gaseous Ni(CO)3, name: tricarbonylnickel by ωB97X-D3(BJ) → energy of zero-point vibrations 0.640 eV, lowest harmonic vibrational frequency 58 cm-1, highest vibrational frequency in the harmonic approximation 2222 cm-1
an N dangling bond (backed by two Si) near the interface of Si3N4 on the polar faces of Al0.25Ga0.75N, 4.8 Å into the amorphous Si3N4 from interface 2, the N face, (000-1), of Al0.25Ga0.75N against Si3N4, total charge 0, reaction: N• + H2 → N-H + H by r2SCAN (remark: one path at one site in one model; not checked against measurements) → initial-state energy relative to the isolated neutral dangling bond and gas-phase H$_2$ 0.42 eV, apparent reaction barrier measured from the isolated neutral dangling bond and gaseous H$_2$ 0.48 eV, final-state energy on the reaction path, measured from the unreacted neutral dangling bond and isolated H$_2$ 0.08 eV, reaction energy ΔE$_r$ with non-interacting reactants and non-interacting products 0.02 eV
wurtzite GaN with Sb on 16.7% of the cation sites, stress-free, one quasi-random Ga40Sb8N48 cell, single domain by LDA (remark: not checked against measurements; the gap is narrow, which makes responses unsure) → stiffness tensor element c$_{11}$ 294 GPa, stiffness tensor element c$_{12}$ 112 GPa, stiffness tensor element c$_{13}$ 99 GPa, stiffness tensor element c$_{33}$ 309 GPa, stiffness tensor element c$_{44}$ 78 GPa
a-HfO$_2$ with OH coverage of 6.7 nm⁻², Cl atom (bonded to Hf of the surface) of reacted Si(nPr)Cl3 (split into C3H7Cl2Si (on O) and Cl (on Hf)), θ = 0.84 nm⁻² by HSE06 ΔSCF on r2SCAN+rVV10 geometries (remark: not checked against measurements; one small patch, and a learned potential made the glass; other products may be lower) → core-level Cl 2p3/2 binding-energy shift (relative to Cl bonded to Si in gaseous Si(nPr)Cl3) -3.34 eV
amorphous Al$_2$O$_3$ with 7.2×10¹⁴ OH/cm², reaction O-H* + MoO2Cl2 → O-MoO2Cl* + HCl at a full inhibitor layer of methanesulfonic acid (bound by MeSO3H + OH* → CH3SO3* + H2O; 3.6 per nm²), slab cell with a surface area of 1.11 nm² by optB88-vdW//r2SCAN+rVV10 (remark: not checked against measurements; one patch of a glass that a learned potential made; the slab has a lower form) → apparent activation energy relative to the separated reactants 0.98 eV, E$_a$ from the adsorbed state 1.91 eV, reaction energy to the adsorbed products, relative to the separated reactants 0.16 eV, reaction energy including product desorption, relative to the separated reactants 0.38 eV
Si$_{0.5}$Ge$_{0.5}$(100)-(2×1) with one F per dimer atom, etch step (*Si)2GeF2 + HF(g) → (*Si)GeF3 + *SiH (HF breaking the Ge-Si back bond; once the site has reacted with 1 F2), site with one Ge atom initially bonded to two F (1.72, 1.77 Å) and two Si (2.39, 2.40 Å), 1.22 nm² surface cell by ωB97M-V//r2SCAN+rVV10 with a CCSD(T) cluster correction (remark: not checked against measurements; one random arrangement of the alloy) → E$_{ads}$ of the reactant prior to reaction (more negative = stronger binding) -0.50 eV, reaction energy referenced to the separated reactants -0.24 eV
homogeneous gas-phase protolytic reaction between RhCl(CO)$_2$ and HCOOH producing Rh(HCOO)(CO)$_2$ and HCl by ωB97M-V//ωB97X-D3(BJ) (remark: this method missed its lab check on activation energies; the saddle lies below the separated products) → ΔH‡(298 K) relative to separated reactants on the singlet surface -35.2 kJ/mol
molybdenite (molybdenum disulfide) (space group P6$_3$/mmc), carbon-vacancy pair (C$_\text{S}$–V$_\text{S}$), 2H polytype, at the measured lattice, charge 0, atom: S with 3 Mo at 2.38 to 2.42 Å, 3.3 Å from the defect by r2SCAN → ground-state q$_{Bader}$(S) -0.62 e, Δq$_{Bader}$(S) relative to the pristine bulk 0.01 e
(010) 180° DW in polar Pca21-phase ZrO$_2$, with polar layers in register and the tetragonal pattern intact, strained +2% biaxially in the plane normal to the polar axis by r2SCAN (remark: not checked against measurements; the step's two ends differ) → E$_b$ for whole-wall migration by one step, oxygen staying within its cation tetrahedron 22.1 mJ/m²
Ta_3/Ge(100)-p(2×2), clean, asymmetric dimers, lowest energy found, reactions with the surface allowed by PBEsol (remark: the same calculation in r2SCAN+rVV10 missed its lab check; may include a change of the surface itself; an atom lies within the surface; it reacts with the surface, and a lower structure may well be missing) → average adatom–adatom binding energy per atom of the cluster, isolated-adatom reference (positive = attractive) 0.80 eV, energy per atom above the bulk-metal reference 0.82 eV, E$_b$/n relative to isolated gas-phase atoms (positive = bound) 8.11 eV
the reaction TiH(NH2)F* → TiHF* + NH2* on N/Ti-terminated TiN(100) by optB88-vdW//rev-vdW-DF2 (remark: the same calculation in rev-vdW-DF2 missed its lab check) → E$_{TS}$ − E$_{IS}$, with the adsorbed reactant as initial state 1.54 eV
gas-phase reaction Ru(mmp)3 → Ru(mmp)2 + mmp, mmp: 1-methoxy-2-methyl-2-propoxo by a collision-limit estimate on PBE0-D3(BJ) (remark: not checked against measurements) → log₁₀ of the upper-bound high-pressure-limit rate coefficient in s⁻¹ at 200 °C -7.6, log₁₀ of the upper-bound high-pressure-limit rate coefficient in s⁻¹ at 300 °C -2.5, log₁₀ of the upper-bound high-pressure-limit rate coefficient in s⁻¹ at 400 °C 1.1
amorphous InGaZnO$_4$ (a-InGaZnO$_4$), Ga atom (bonded to 5 O; 3.59 Å from the defect) at an O vacancy holding one H (charge +1; as H on metal; the missing O was bonded to 1 In, 2 Ga and 1 Zn; nearest metals Zn at 2.0 Å, Ga at 2.2 Å, In at 2.3 Å, Zn at 3.3 Å and Ga at 3.4 Å) by r2SCAN (remark: such values missed their lab check; a learned potential made the glass; includes a lasting rearrangement of the glass) → ⁷¹Ga quadrupolar coupling constant C_Q 15.2 MHz, electric field gradient asymmetry parameter 0.25
the reaction Mo(NH2)Cl3* → Mo(NH)Cl3* + H* on Mo/N-terminated β-Mo2N(001) by optB88-vdW//rev-vdW-DF2 (remark: the same calculation in rev-vdW-DF2 missed its lab check) → E$_{TS}$ − E$_{IS}$, with the adsorbed reactant as initial state 1.30 eV
Σ5 (430)/(100)[001] asymmetric tilt grain boundary in fcc Cu by PBEsol + Landauer transport (remark: the same calculation in r2SCAN missed its lab check) → RA 0.213 fΩ m², average reflection probability R for electrons incident from the (430) grain 21.6 %, average reflection probability R for electrons incident from the (100) grain 17.4 %, conductance per area from the Landauer formula 0.9167 ×10¹⁵ S/m²
atomic H adsorbed on diamond(100)-(2×1), with one H on each dimer atom, coverage 0.99 per nm² by rev-vdW-DF2//r2SCAN+rVV10 (remark: not checked against measurements) → energy of adsorption, negative when adsorption is favorable -0.10 eV, adsorption energy referenced to half a gas-phase H$_2$ molecule 2.33 eV